Calculations on Zn2Si2As3P (space group Fmm2, #42) with r²SCAN+D4 yield a minimum VB1–VB2 splitting over states near the VBM of 0.13 eV, a minimum eigenvalue of the hole effective-mass tensor of 0.13 m_e, a largest principal effective mass of holes of 5.41 m_e, a VB1–VB2 splitting at the VBM of 0.18 eV, a larger of the average electron and hole effective masses of 0.29 m_e and an electron–hole directional contrast of 19.2.
Calculations on Ba2BiBrCl6 (space group Imm2) with hybrid DFT (HSE06) yield a calculated direct band gap of 3.50 eV.